Relaxed structures from a DFT study of these cases:
- an N vacancy with added 2 H near the interface of Si3N4 on the polar faces of GaN
- an N vacancy near the interface of Si3N4 on the polar faces of GaN

They can include metastable forms and reference structures, such as a clean host or a free molecule. Learned potentials proposed many of the starting structures, and made any amorphous part.

A periodic cell (Ga75H23N145Si50, charge -1), relaxed in r2SCAN:
293
Lattice="11.4786 0 0 -0.4415 11.4701 0 -0.2932 -0.2245 23.9293" pbc="T T T"
H 7.186 10.328 0.019
N 10.158 1.228 0.436
N 0.032 6.622 0.544
N 9.186 4.401 0.684
N 1.68 0.432 0.84
N 6.987 1.969 0.794
N 3.834 2.713 0.84
N 0.76 3.56 0.832
N 6.128 4.983 0.76
N 2.16 8.859 0.823
N 10.53 9.633 0.772
N 4.305 11.093 0.788
N 3.052 5.779 0.857
N 8.296 7.356 0.914
N 5.255 8.08 0.883
N 7.405 10.408 1.003
Ga 8.735 2.498 1.236
Ga 10.126 7.837 1.334
Ga 9.221 10.974 1.297
Ga 3.367 0.902 1.449
Ga 0.393 1.677 1.352
Ga 5.686 3.176 1.402
Ga 10.95 4.873 1.411
Ga 7.842 5.56 1.448
Ga 4.747 6.263 1.404
Ga 1.778 7.032 1.359
Ga 0.831 10.182 1.374
Ga 6.523 0.282 1.452
Ga 2.577 4.088 1.454
Ga 6.989 8.617 1.544
Ga 3.909 9.34 1.485
N 0.338 1.752 3.327
N 8.777 2.518 3.258
N 10.951 4.843 3.33
N 1.677 7.099 3.342
N 10.086 7.854 3.298
N 0.795 10.13 3.349
N 9.199 10.946 3.28
N 6.515 0.21 3.399
N 3.457 0.959 3.398
N 5.638 3.273 3.362
N 2.554 4.016 3.397
N 7.857 5.559 3.37
N 4.798 6.328 3.376
N 6.981 8.621 3.449
N 3.892 9.373 3.403
Ga 1.662 0.461 3.973
Ga 10.068 1.248 3.971
Ga 6.994 2.01 3.955
Ga 3.883 2.748 4.018
Ga 0.786 3.523 3.985
Ga 9.193 4.279 3.973
Ga 6.083 5.043 4.015
Ga 3.008 5.819 3.979
Ga -0.069 6.613 4.005
Ga 8.329 7.345 4.006
Ga 2.104 8.871 4.011
Ga 10.508 9.656 3.959
Ga 7.434 10.435 3.995
Ga 4.325 11.166 4.047
Ga 5.21 8.094 4.053
N 1.658 0.479 5.942
N 10.056 1.245 5.929
N 6.976 2.007 5.923
N 0.783 3.539 5.935
N 9.186 4.297 5.924
N 2.995 5.829 5.943
N -0.092 6.603 5.949
N 8.307 7.362 5.946
N 10.492 9.663 5.916
N 7.416 10.428 5.944
N 3.875 2.768 5.964
N 6.084 5.055 5.956
N 5.195 8.114 5.986
N 2.103 8.893 5.956
N 4.315 11.174 5.985
Ga 6.527 0.227 6.594
Ga 3.424 0.988 6.599
Ga 0.342 1.761 6.588
Ga 8.731 2.515 6.576
Ga 5.644 3.267 6.59
Ga 2.549 4.048 6.595
Ga 10.95 4.812 6.584
Ga 7.852 5.572 6.562
Ga 4.754 6.322 6.609
Ga 1.683 7.108 6.593
Ga 10.067 7.891 6.585
Ga 6.969 8.642 6.58
Ga 3.864 9.391 6.612
Ga 0.776 10.168 6.595
Ga 9.176 10.934 6.583
N 3.423 1.001 8.541
N 0.334 1.778 8.543
N 8.717 2.528 8.525
N 5.632 3.268 8.537
N 10.954 4.826 8.533
N 7.837 5.588 8.497
N 1.68 7.123 8.534
N 10.058 7.914 8.526
N 6.948 8.649 8.524
N 3.849 9.386 8.548
N 9.155 10.944 8.531
N 6.502 0.221 8.552
N 2.544 4.054 8.551
N 4.75 6.321 8.557
N 0.767 10.175 8.555
Ga 9.169 4.329 9.126
Ga -0.091 6.634 9.143
Ga 8.286 7.374 9.128
Ga 1.662 0.498 9.19
Ga 10.047 1.254 9.169
Ga 6.953 2.005 9.184
Ga 3.862 2.781 9.212
Ga 0.797 3.55 9.23
Ga 6.088 5.045 9.171
Ga 2.972 5.835 9.216
Ga 5.182 8.118 9.171
Ga 2.09 8.899 9.226
Ga 10.476 9.7 9.219
Ga 7.394 10.424 9.186
Ga 4.274 11.168 9.187
N 9.164 4.369 11.046
N 8.283 7.392 11.042
N 1.656 0.524 11.111
N 10.023 1.267 11.103
N 6.955 1.987 11.147
N 6.097 5.012 11.122
N -0.094 6.676 11.061
N 5.172 8.095 11.112
N 7.366 10.419 11.15
N 4.225 11.125 11.121
N 3.861 2.796 11.159
N 0.796 3.577 11.219
N 2.958 5.856 11.161
N 2.067 8.91 11.188
N 10.436 9.755 11.199
Ga 6.42 0.186 11.729
Ga 8.742 2.586 11.681
Ga 10.93 4.905 11.654
Ga 7.832 5.635 11.737
Ga 4.753 6.286 11.732
Ga 10.039 7.925 11.721
Ga 6.943 8.612 11.722
Ga 3.404 0.996 11.84
Ga 0.317 1.757 11.809
Ga 5.628 3.233 11.783
Ga 3.848 9.328 11.828
Ga 0.761 10.24 11.811
Ga 9.072 11.023 11.836
Ga 2.576 4.091 11.932
Ga 1.634 7.124 11.855
H 0.234 1.534 13.34
H 3.531 1.091 13.397
H 0.795 10.371 13.405
N 8.966 2.931 13.529
N 6.124 0.045 13.573
N 10.782 5.203 13.588
N 4.991 6.128 13.621
N 9.946 7.815 13.614
N 6.939 8.282 13.609
N 8.063 5.746 13.659
N 2.972 4.276 13.802
N 1.349 7.187 13.761
N 3.936 8.709 13.839
N 9.065 -0.055 13.902
N 5.61 3.139 13.884
H -0.013 4.545 14.004
H 6.585 3.414 14.06
Si 9.155 4.546 14.091
Si 8.361 7.404 14.159
Si 5.426 7.647 14.23
H 4.125 9.64 14.244
Si -0.261 6.85 14.267
H 0.511 2.635 14.433
Si 4.571 4.658 14.371
H 9.377 10.898 14.419
Si 6.999 11.153 14.617
Si 5.714 1.362 14.662
Si 8.918 1.677 14.683
Si 2.232 8.314 14.763
H 2.733 10.716 14.772
N 0.592 3.389 15.12
Si 1.277 10.408 15.206
N 7.36 1.356 15.302
Si 2.213 3.876 15.275
N 1.586 0.732 15.456
N 10.857 10.478 15.625
N 9.246 4.246 15.749
N 10.198 1.748 15.838
N 3.411 2.711 15.845
N 5.707 7.641 15.929
N 8.478 7.829 15.867
N 6.638 10.162 15.939
N 4.784 0.526 15.978
N -0.38 6.759 16.018
N 4.73 4.821 16.099
Si -0.005 0.659 16.156
Si 3.054 1.129 16.249
Si 10.674 3.376 16.16
H 9.094 5.021 16.382
N 1.981 5.215 16.415
N 2.84 7.899 16.371
Si 7.061 8.571 16.453
Si 9.829 7.57 16.903
Si 5.33 10.859 16.943
Si 4.565 3.319 16.993
Si 4.44 7.884 16.995
H 6.487 2.091 17.119
N 1.449 10.1 17.063
Si 3.479 5.386 17.224
Si 0.524 5.716 17.151
Si -0.233 10.133 17.262
N -0.378 4.163 17.602
N 4.325 9.552 17.567
Si 2.592 9.137 17.713
N 5.757 2.393 17.769
H 6.842 6.007 17.844
N -0.128 0.253 17.939
N 2.628 1.334 17.91
N 10.387 8.874 17.937
N 9.425 6.405 18.091
N 6.906 0.108 18.202
N 3.522 3.979 18.209
N 4.18 6.626 18.172
N 7.119 8.74 18.168
H 2.094 0.57 18.298
H 8.78 2.094 18.61
N 0.647 6.698 18.606
Si 7.958 5.955 18.799
Si 2.699 2.697 18.924
Si 7.415 10.333 18.897
Si 10.091 3.844 19.038
N 9.674 2.163 19.091
Si 5.953 1.255 19.172
Si 10.412 0.638 19.345
N 8.381 4.388 19.346
Si 10.597 6.477 19.372
N 2.182 8.785 19.423
N 9.023 10.629 19.502
Si 10.165 9.264 19.625
Si 6.534 8.098 19.735
Si 4.324 6.232 19.875
N 5.012 -0.096 19.974
N 1.328 2.991 19.965
Si 1.642 7.216 19.974
N 3.841 2.271 20.121
N 10.951 4.935 20.073
N 5.468 4.861 20.21
N 2.602 5.812 20.307
N 7.531 6.829 20.252
N 9.935 7.743 20.317
N 4.938 7.893 20.326
N 6.674 9.726 20.333
N 6.432 2.435 20.411
Si 7.139 4.006 20.448
N 2.174 0.283 20.522
Si 1.149 4.613 20.613
N 0.009 9.853 20.613
Si 1.752 10.027 20.618
Si 3.802 0.716 20.8
Si 4.923 3.326 20.774
Si 4.815 9.707 20.83
Si 1.151 1.564 21.046
N 11.011 0.912 21.115
H -0.36 10.679 21.104
Si 8.728 7.349 21.466
H 0.194 8.203 21.53
N 0.729 7.335 21.584
N 3.172 9.855 21.718
Si 7.296 10.067 21.926
N 8.389 0.259 22.139
N 7.378 4.286 22.187
N 0.788 4.801 22.325
N 8.236 8.716 22.331
N 4.524 3.619 22.424
N 9.567 6.001 22.362
N 5.566 10.136 22.428
H 7.584 0.803 22.47
N 4.099 0.928 22.48
Si 9.826 1.239 22.467
N 1.683 2.274 22.539
N 10.128 3.013 22.515
H 5.504 6.113 22.564
Si -0.147 6.211 22.649
Si 8.982 4.379 22.836
Si 5.794 4.713 22.935
Si 3.433 2.389 23.046
Si 0.387 3.327 23.037
Si 4.078 10.819 22.968
H 1.928 8.632 23.73
H 10.162 9.388 23.679
H 7.951 7.295 23.832
H 4.997 7.912 23.792

A periodic cell (Ga75H23N145Si50, charge -2, net moment 1 μB), relaxed in r2SCAN:
293
Lattice="11.4786 0 0 -0.4415 11.4701 0 -0.2932 -0.2245 23.9293" pbc="T T T"
H 7.167 10.325 0.025
N 10.156 1.203 0.432
N 0.03 6.603 0.536
N 9.175 4.38 0.68
N 1.674 0.418 0.833
N 6.975 1.954 0.781
N 3.824 2.699 0.834
N 0.752 3.541 0.83
N 6.12 4.963 0.751
N 3.047 5.767 0.843
N 2.153 8.846 0.824
N 10.524 9.618 0.772
N 4.296 11.079 0.794
N 8.286 7.342 0.913
N 5.247 8.066 0.88
N 7.394 10.396 1.007
Ga 8.723 2.478 1.252
Ga 10.121 7.821 1.338
Ga 9.214 10.959 1.308
Ga 0.384 1.658 1.361
Ga 5.678 3.16 1.409
Ga 10.939 4.855 1.417
Ga 7.835 5.546 1.45
Ga 4.739 6.249 1.407
Ga 1.774 7.018 1.361
Ga 0.822 10.171 1.38
Ga 6.516 0.275 1.466
Ga 3.356 0.889 1.459
Ga 2.569 4.079 1.454
Ga 6.981 8.604 1.549
Ga 3.901 9.325 1.492
N 0.33 1.748 3.331
N 8.763 2.517 3.264
N 10.943 4.837 3.333
N 1.671 7.094 3.34
N 10.081 7.849 3.298
N 9.19 10.942 3.284
N 6.507 0.211 3.407
N 3.449 0.959 3.402
N 5.629 3.271 3.362
N 2.547 4.013 3.394
N 7.848 5.557 3.369
N 4.789 6.324 3.376
N 3.885 9.371 3.405
N 0.789 10.127 3.352
N 6.973 8.62 3.451
Ga 1.654 0.458 3.981
Ga 10.056 1.248 3.974
Ga 6.985 2.012 3.971
Ga 3.876 2.75 4.024
Ga 0.779 3.522 3.992
Ga 9.185 4.277 3.983
Ga 6.077 5.041 4.024
Ga 3 5.816 3.986
Ga -0.076 6.609 4.008
Ga 8.323 7.344 4.009
Ga 2.097 8.867 4.013
Ga 10.499 9.652 3.962
Ga 7.427 10.435 4.003
Ga 5.203 8.092 4.056
Ga 4.317 11.166 4.053
N 1.653 0.487 5.947
N 10.045 1.256 5.932
N 6.966 2.02 5.935
N 0.782 3.551 5.942
N 9.183 4.304 5.934
N 2.988 5.834 5.948
N 8.302 7.369 5.947
N 10.487 9.667 5.918
N 3.871 2.78 5.969
N 6.078 5.064 5.966
N -0.095 6.609 5.953
N 5.19 8.126 5.986
N 2.102 8.897 5.956
N 7.409 10.437 5.951
N 4.309 11.186 5.99
Ga 6.522 0.242 6.601
Ga 3.419 1.003 6.603
Ga 0.332 1.773 6.583
Ga 8.72 2.525 6.589
Ga 5.636 3.278 6.611
Ga 2.547 4.055 6.61
Ga 10.947 4.821 6.594
Ga 7.851 5.582 6.567
Ga 4.745 6.337 6.609
Ga 1.677 7.115 6.599
Ga 10.063 7.895 6.587
Ga 6.966 8.65 6.58
Ga 3.859 9.403 6.612
Ga 0.771 10.171 6.588
Ga 9.173 10.943 6.581
N 3.415 1.027 8.544
N 0.321 1.804 8.534
N 8.703 2.548 8.543
N 10.953 4.845 8.549
N 7.843 5.611 8.5
N 1.675 7.143 8.544
N 10.056 7.925 8.531
N 6.948 8.666 8.525
N 0.762 10.182 8.543
N 9.156 10.962 8.529
N 6.502 0.25 8.558
N 5.624 3.295 8.561
N 2.546 4.07 8.57
N 4.735 6.359 8.553
N 3.846 9.416 8.551
Ga 9.165 4.346 9.137
Ga 8.285 7.395 9.135
Ga 1.643 0.512 9.154
Ga 10.039 1.275 9.166
Ga 6.939 2.029 9.223
Ga 0.795 3.565 9.235
Ga 6.081 5.09 9.159
Ga 2.968 5.856 9.224
Ga -0.091 6.652 9.155
Ga 5.182 8.15 9.17
Ga 2.089 8.923 9.221
Ga 10.473 9.711 9.206
Ga 7.392 10.446 9.174
Ga 4.275 11.202 9.179
Ga 3.862 2.796 9.252
N 1.611 0.53 11.055
N 10.014 1.289 11.102
N 9.167 4.39 11.067
N 6.093 5.114 11.077
N -0.083 6.7 11.086
N 8.294 7.425 11.058
N 5.181 8.163 11.117
N 7.376 10.446 11.128
N 4.234 11.181 11.109
N 6.934 2.018 11.199
N 3.863 2.798 11.211
N 0.797 3.593 11.229
N 2.952 5.885 11.171
N 2.079 8.951 11.194
N 10.435 9.761 11.186
Ga 6.429 0.196 11.749
Ga 8.727 2.601 11.697
Ga 10.941 4.922 11.661
Ga 7.828 5.664 11.721
Ga 4.75 6.36 11.729
Ga 10.046 7.946 11.733
Ga 6.957 8.654 11.726
Ga 3.353 0.99 11.818
Ga 0.31 1.769 11.791
Ga 5.636 3.346 11.849
Ga 3.865 9.403 11.803
Ga 0.746 10.266 11.794
Ga 9.081 11.033 11.8
Ga 2.582 4.109 11.945
Ga 1.65 7.171 11.859
H 3.149 0.709 13.331
H 0.264 1.514 13.326
H 0.719 10.381 13.401
N 9.022 2.91 13.545
N 10.834 5.223 13.617
N 4.805 6.38 13.63
N 9.969 7.835 13.642
N 6.987 8.341 13.641
N 5.733 11.119 13.557
N 5.751 3.765 13.69
N 8.105 5.758 13.653
N 2.95 4.336 13.815
H 6.634 4.253 13.831
N 1.359 7.354 13.794
N 9.113 -0.114 13.883
H 4.776 1.833 13.932
N 3.951 8.891 13.877
H 0.037 4.559 14.013
Si 9.185 4.535 14.092
Si 8.385 7.405 14.172
Si 5.428 7.79 14.245
H 4.167 9.838 14.213
Si 4.569 4.828 14.307
Si -0.231 6.883 14.294
H 0.512 2.591 14.411
H 9.452 10.866 14.363
Si 5.632 0.929 14.631
Si 7.075 10.951 14.59
Si 8.868 1.618 14.653
Si 2.381 8.383 14.745
N 7.296 1.204 15.181
N 0.618 3.293 15.15
Si 2.238 3.837 15.267
Si 1.092 10.312 15.292
N 1.65 0.578 15.459
N 9.261 4.227 15.75
N 10.824 10.419 15.677
N 10.176 1.691 15.829
N 3.41 2.636 15.824
N 5.709 7.629 15.945
N 8.489 7.781 15.894
N 4.691 0.227 15.993
N -0.367 6.753 16.044
N 6.689 10.097 16.012
Si 10.671 3.326 16.15
N 4.674 4.833 16.073
Si -0.01 0.629 16.172
Si 3.083 1.065 16.28
H 9.131 5 16.389
N 1.961 5.17 16.429
N 2.853 7.902 16.354
Si 7.08 8.505 16.506
Si 4.578 3.296 16.911
Si 9.831 7.531 16.932
H 6.438 1.96 17.029
Si 4.442 7.822 17.018
Si 5.33 10.729 17.008
N 1.391 9.986 17.108
Si 3.46 5.334 17.231
Si 0.513 5.674 17.165
Si -0.274 10.104 17.347
N 11.088 4.118 17.599
N 5.72 2.286 17.679
N 4.335 9.448 17.672
Si 2.588 9.072 17.753
N -0.144 0.239 17.948
N 2.6 1.282 17.91
H 6.84 5.986 17.856
N 10.341 8.844 17.981
N 9.426 6.365 18.112
N 6.891 0.05 18.22
N 3.547 3.915 18.18
N 4.137 6.583 18.185
N 7.131 8.68 18.215
H 2.08 0.524 18.323
H 8.755 2.062 18.61
N 0.638 6.664 18.619
Si 7.954 5.924 18.814
Si 2.71 2.657 18.91
Si 7.409 10.288 18.924
Si 10.076 3.81 19.032
Si 5.92 1.219 19.148
N 9.65 2.131 19.088
N 8.371 4.353 19.34
Si 10.392 0.62 19.373
Si 10.595 6.436 19.395
N 2.169 8.737 19.454
N 9.015 10.604 19.524
Si 10.141 9.226 19.674
Si 6.528 8.05 19.775
Si 4.312 6.19 19.885
N 4.996 -0.142 19.971
N 1.342 2.954 19.954
Si 1.632 7.168 19.994
N 3.856 2.215 20.093
N 10.946 4.886 20.073
N 5.46 4.824 20.193
N 2.593 5.761 20.31
N 7.526 6.779 20.278
N 9.927 7.698 20.343
N 4.929 7.843 20.349
N 6.423 2.404 20.368
Si 7.134 3.969 20.444
N 6.662 9.685 20.354
N 2.164 0.243 20.522
Si 1.146 4.567 20.617
N -0.006 9.821 20.641
Si 1.742 9.987 20.644
Si 3.795 0.672 20.802
Si 4.917 3.289 20.758
Si 4.804 9.673 20.842
Si 1.148 1.533 21.042
N 11.007 0.888 21.102
H -0.364 10.662 21.114
Si 8.721 7.302 21.491
H 0.197 8.163 21.543
N 0.726 7.291 21.587
N 3.162 9.823 21.732
Si 7.286 10.036 21.946
N 8.383 0.226 22.144
N 7.369 4.24 22.178
N 0.78 4.763 22.322
N 8.227 8.681 22.334
N 4.516 3.584 22.404
N 9.562 5.958 22.365
N 5.552 10.107 22.436
H 7.585 0.768 22.499
N 4.091 0.901 22.476
Si 9.826 1.202 22.491
N 1.677 2.245 22.53
N 10.12 2.979 22.511
H 5.5 6.072 22.542
Si -0.151 6.173 22.663
Si 8.972 4.338 22.84
Si 5.786 4.677 22.933
Si 3.425 2.363 23.047
Si 0.376 3.292 23.041
Si 4.069 10.796 22.984
H 1.923 8.621 23.731
H 10.163 9.38 23.679
H 7.936 7.287 23.833
H 4.988 7.9 23.79

A periodic cell (Ga75H23N145Si50, net moment 1 μB), relaxed in r2SCAN:
293
Lattice="11.4786 0 0 -0.4415 11.4701 0 -0.2932 -0.2245 23.9293" pbc="T T T"
H 7.182 10.338 0.03
N 10.158 1.214 0.445
N 0.032 6.609 0.548
N 9.182 4.384 0.689
N 1.68 0.428 0.843
N 6.985 1.963 0.793
N 3.834 2.705 0.839
N 0.758 3.548 0.838
N 6.125 4.972 0.751
N 2.16 8.855 0.827
N 10.532 9.627 0.776
N 4.304 11.089 0.8
N 3.052 5.775 0.853
N 8.296 7.348 0.919
N 5.255 8.076 0.884
N 7.405 10.405 1.012
Ga 8.731 2.49 1.248
Ga 10.127 7.832 1.338
Ga 9.222 10.965 1.309
Ga 0.393 1.669 1.365
Ga 5.686 3.171 1.407
Ga 10.948 4.863 1.417
Ga 7.839 5.553 1.447
Ga 4.747 6.259 1.401
Ga 1.78 7.028 1.361
Ga 0.832 10.179 1.38
Ga 6.522 0.28 1.464
Ga 3.365 0.898 1.459
Ga 2.578 4.085 1.454
Ga 6.989 8.613 1.547
Ga 3.909 9.334 1.493
N 0.339 1.759 3.335
N 8.778 2.524 3.264
N 10.953 4.849 3.333
N 1.679 7.107 3.342
N 10.091 7.861 3.3
N 9.202 10.953 3.287
N 6.518 0.221 3.407
N 3.459 0.969 3.405
N 5.64 3.283 3.364
N 2.557 4.024 3.397
N 7.859 5.565 3.37
N 4.8 6.336 3.374
N 3.894 9.382 3.408
N 0.799 10.139 3.354
N 6.985 8.63 3.451
Ga 1.664 0.469 3.978
Ga 10.07 1.257 3.977
Ga 6.996 2.022 3.96
Ga 3.886 2.76 4.02
Ga 0.789 3.533 3.988
Ga 9.195 4.288 3.975
Ga 6.086 5.054 4.017
Ga 3.01 5.829 3.976
Ga -0.065 6.621 4.005
Ga 8.333 7.354 4.002
Ga 2.106 8.88 4.012
Ga 10.512 9.663 3.961
Ga 7.437 10.444 3.997
Ga 4.327 11.177 4.049
Ga 5.214 8.103 4.051
N 1.663 0.501 5.946
N 10.06 1.268 5.934
N 6.981 2.033 5.929
N 0.788 3.562 5.939
N 9.194 4.316 5.927
N 2.998 5.852 5.941
N 8.316 7.384 5.942
N 10.5 9.683 5.919
N 7.423 10.451 5.946
N 3.882 2.795 5.968
N 6.09 5.08 5.962
N -0.086 6.623 5.951
N 5.202 8.141 5.983
N 2.109 8.914 5.957
N 4.321 11.2 5.987
Ga 6.535 0.254 6.588
Ga 3.428 1.015 6.594
Ga 0.347 1.784 6.587
Ga 8.735 2.538 6.581
Ga 5.65 3.292 6.595
Ga 2.554 4.073 6.592
Ga 10.956 4.835 6.587
Ga 7.864 5.597 6.556
Ga 4.755 6.353 6.597
Ga 1.687 7.131 6.591
Ga 10.075 7.91 6.582
Ga 6.978 8.664 6.571
Ga 3.869 9.417 6.604
Ga 0.783 10.19 6.591
Ga 9.185 10.956 6.579
N 6.516 0.261 8.548
N 3.429 1.042 8.539
N 0.342 1.811 8.544
N 8.722 2.56 8.536
N 10.962 4.859 8.541
N 7.86 5.628 8.491
N 4.747 6.377 8.545
N 1.684 7.161 8.536
N 10.07 7.943 8.527
N 6.963 8.682 8.517
N 3.857 9.433 8.544
N 9.169 10.975 8.528
N 5.642 3.313 8.552
N 2.549 4.093 8.552
N 0.777 10.208 8.554
Ga 9.178 4.36 9.129
Ga 6.099 5.115 9.13
Ga -0.081 6.667 9.149
Ga 8.301 7.413 9.126
Ga 1.67 0.531 9.181
Ga 10.055 1.286 9.164
Ga 6.959 2.038 9.195
Ga 3.864 2.821 9.205
Ga 0.803 3.582 9.224
Ga 2.975 5.876 9.207
Ga 5.195 8.171 9.153
Ga 2.101 8.939 9.215
Ga 10.488 9.727 9.207
Ga 7.407 10.46 9.168
Ga 4.289 11.217 9.168
N 1.668 0.56 11.108
N 10.032 1.301 11.102
N 9.176 4.399 11.061
N 6.109 5.144 11.064
N -0.076 6.713 11.079
N 8.306 7.442 11.051
N 5.194 8.186 11.103
N 7.387 10.465 11.126
N 4.248 11.197 11.101
N 6.945 2.035 11.184
N 3.866 2.849 11.166
N 0.804 3.61 11.22
N 2.959 5.909 11.159
N 2.091 8.966 11.187
N 10.454 9.78 11.188
Ga 6.439 0.209 11.744
Ga 8.746 2.611 11.693
Ga 5.641 3.378 11.69
Ga 10.947 4.938 11.658
Ga 7.855 5.684 11.713
Ga 4.753 6.393 11.691
Ga 10.059 7.962 11.734
Ga 6.97 8.67 11.719
Ga 3.42 1.042 11.816
Ga 0.325 1.789 11.799
Ga 3.872 9.416 11.794
Ga 0.766 10.278 11.802
Ga 9.095 11.045 11.804
Ga 2.575 4.141 11.92
Ga 1.65 7.191 11.855
H 0.252 1.537 13.33
H 3.572 0.993 13.39
H 0.752 10.385 13.4
N 8.977 2.909 13.552
N 5.693 3.797 13.637
N 10.827 5.217 13.613
N 4.852 6.381 13.595
N 9.964 7.822 13.636
N 6.991 8.353 13.633
N 5.717 11.161 13.56
N 8.08 5.746 13.655
H 6.615 4.193 13.85
N 2.923 4.364 13.808
N 1.359 7.352 13.788
N 9.11 -0.117 13.875
N 3.953 8.885 13.87
H 0.027 4.55 14.011
H 5.609 2.88 14.116
Si 9.181 4.534 14.097
Si 8.382 7.404 14.175
Si 5.437 7.807 14.242
H 4.164 9.828 14.221
Si 4.477 4.918 14.325
Si -0.232 6.878 14.296
H 0.505 2.587 14.414
H 9.446 10.858 14.362
Si 7.073 10.951 14.594
Si 5.624 0.924 14.689
Si 8.878 1.607 14.664
Si 2.374 8.382 14.75
N 0.614 3.293 15.149
N 7.319 1.184 15.227
Si 2.226 3.833 15.271
Si 1.095 10.304 15.311
N 1.653 0.572 15.445
N 10.826 10.415 15.681
N 10.186 1.69 15.825
N 3.435 2.621 15.781
N 9.259 4.225 15.753
N 5.706 7.618 15.937
N 8.487 7.776 15.892
N 4.669 0.199 16.004
N -0.366 6.75 16.042
N 6.67 10.084 16.002
N 4.667 4.826 16.057
Si -0.008 0.624 16.177
Si 10.67 3.325 16.159
Si 3.073 1.059 16.279
H 9.131 4.996 16.396
N 1.961 5.165 16.427
N 2.853 7.893 16.352
Si 7.078 8.497 16.51
Si 4.573 3.281 16.911
Si 9.831 7.529 16.935
H 6.452 1.957 17.041
Si 4.441 7.814 17.018
Si 5.33 10.712 17.025
N 1.393 9.985 17.112
Si 3.454 5.33 17.239
Si 0.51 5.672 17.17
Si -0.276 10.1 17.355
N 11.092 4.116 17.604
N 5.718 2.279 17.674
N 4.332 9.434 17.678
Si 2.586 9.063 17.762
N 2.582 1.297 17.898
H 6.842 5.982 17.859
N -0.142 0.237 17.952
N 10.338 8.84 17.985
N 9.428 6.36 18.112
N 6.885 0.043 18.222
N 3.542 3.902 18.163
N 4.144 6.572 18.183
N 7.127 8.678 18.215
H 2.057 0.538 18.308
N 0.641 6.663 18.62
H 8.743 2.062 18.659
Si 7.956 5.921 18.818
Si 2.707 2.654 18.918
Si 7.41 10.286 18.93
Si 10.079 3.808 19.041
N 9.658 2.129 19.098
Si 5.913 1.214 19.157
N 8.376 4.35 19.344
Si 10.392 0.616 19.383
Si 10.597 6.434 19.398
N 2.169 8.734 19.46
N 9.015 10.602 19.529
Si 10.141 9.222 19.681
Si 6.529 8.047 19.78
Si 4.316 6.188 19.892
N 4.994 -0.151 19.974
N 1.349 2.953 19.968
Si 1.633 7.166 20.001
N 3.872 2.205 20.079
N 10.951 4.886 20.078
N 5.462 4.819 20.193
N 2.595 5.758 20.309
N 7.528 6.777 20.281
N 9.93 7.694 20.347
N 6.43 2.399 20.37
Si 7.139 3.965 20.448
N 4.929 7.84 20.351
N 6.665 9.681 20.36
N 2.164 0.245 20.522
Si 1.15 4.568 20.625
N -0.005 9.821 20.643
Si 1.742 9.987 20.649
Si 3.795 0.667 20.805
Si 4.923 3.283 20.76
Si 4.804 9.667 20.849
N 11.007 0.885 21.123
Si 1.15 1.531 21.056
H -0.365 10.659 21.121
Si 8.722 7.301 21.495
H 0.199 8.165 21.548
N 0.729 7.293 21.596
N 3.163 9.825 21.739
Si 7.288 10.032 21.951
N 8.386 0.224 22.157
N 7.373 4.24 22.183
N 0.785 4.768 22.33
N 8.232 8.678 22.343
N 4.518 3.585 22.406
N 9.565 5.959 22.374
N 5.556 10.104 22.443
H 7.584 0.765 22.504
N 4.094 0.903 22.478
Si 9.818 1.211 22.493
N 1.68 2.245 22.542
N 10.124 2.982 22.521
H 5.501 6.079 22.541
Si -0.149 6.176 22.667
Si 8.976 4.342 22.844
Si 5.789 4.683 22.929
Si 0.382 3.297 23.047
Si 4.073 10.799 22.985
Si 3.43 2.365 23.051
H 1.932 8.63 23.735
H 10.167 9.385 23.684
H 7.948 7.297 23.839
H 4.997 7.913 23.794
